DFT results

Calculations on rhodium at a substitutional site in Si (net spin 0 μB at charge +1 and 1 μB at charge 0) with HISS + one-dimensional multiphonon theory with HSE06 coupling (remark: other routes probably dominate; such values missed their lab check badly, and real capture can be far faster) yield a direct multiphonon capture cross-section at 300 K (hole capture at charge 0) of 1.3e-19 cm². With HSE06 + one-dimensional multiphonon theory, we obtain for interstitial Fe in alpha-quartz SiO2 (P3221) (net spin 4 μB at charge 0 and 3 μB at charge -1) (remark: the carrier changes its orbital on the way; one vibration describes it poorly; from an extrapolated curve; such values missed their lab check badly, and real capture can be far faster) a direct multiphonon capture cross-section at 300 K (electron capture at charge 0) of 3.1e-14 cm², a direct multiphonon capture cross-section at 150 K (electron capture at charge 0) of 5.3e-14 cm², a direct multiphonon capture cross-section at 450 K (electron capture at charge 0) of 2.5e-14 cm², a direct multiphonon capture coefficient at 300 K (electron capture at charge 0) of 5.2e-07 cm³/s and an activation energy of the capture cross-section near 300 K (electron capture at charge 0) of -0.02 eV.